Calculated properties

When MnCr$_2$Si$_6$ (Immm, no. 71) is calculated with PBE, the bulk modulus is 193 GPa. When Ga$_3$V (I4/mmm, no. 139) is calculated with PBE, the bulk modulus is 115 GPa. We ran r2SCAN on Au$_3$Lu$_2$Ca (P$\bar{3}$m1, no. 164) and found that its bulk modulus is 83 GPa. When Na3Ni10O20 (P-1) is calculated with r2SCAN+rVV10, the bulk modulus is 69 GPa.